Calculated properties

When Rh3PtTe8 (space group C2/m) is calculated with DFT-HSE06, the N(E) within ~0.4 eV of E_F is 0.360 states/eV per atom.
When Mg5Rh6Bi (space group C2/m) is calculated with DFT-PBEsol, the N(E) within ~0.4 eV of E_F is 0.388 states/eV per atom.
When EuFeO3 (space group Pnma) is calculated with DFT-HSE06 (remark: not the ground state; doubtful: the run may have ended in a false, metastable or unconverged electronic or spin state), the N(E) within ~0.4 eV of E_F is 0.324 states/eV per atom and the spin polarisation of the electronic states near the Fermi level is 100 %.
We ran DFT-PBEsol on a substitutional Hg impurity at the Au site (HgAu) in Mg2PdAu4Zn (space group P4/mmm) (substituted fraction x = 1/16) and found that its N(E) within ~0.4 eV of E_F is 0.300 states/eV per atom.
When neutral interstitial H (H_i) in Sc3InS (space group Pm-3m) (40-atom supercell) is calculated with DFT (LDA), the N(E) within ~0.4 eV of E_F is 0.616 states/eV per atom.
When Ti6Sn2Pt (space group P-62m) is calculated with LAK, the N(E) within ~0.4 eV of E_F is 0.896 states/eV per atom.
We ran mBEEF on Sc2CoSi2 (space group C2/m) and found that its N(E) within ~0.4 eV of E_F is 0.647 states/eV per atom.
We ran SOGGA on PtCd4 (space group I4/m) and found that its N(E) within ~0.4 eV of E_F is 0.262 states/eV per atom.